DFT results

Within MACE-MPA-0 (machine-learned potential), Li₂HOCl (Pnma) is found to have an average volume per atom of 15 A^3/atom.